Calculated properties

formula, symmetry, theory, formation energy from the elements [eV per atom]
hexagonal ScHfAl3C4, "P63mc, #186", r2SCAN, -0.58
orthorhombic lanthanum tritelluride (LaTe3), "Cmcm, #63", r2SCAN+rVV10, -1.25
orthorhombic Ca3Zn6Ga5, "Imm2, #44", r2SCAN, -0.37
Lu3As2Te, P63/mmc, r2SCAN+rVV10, -1.67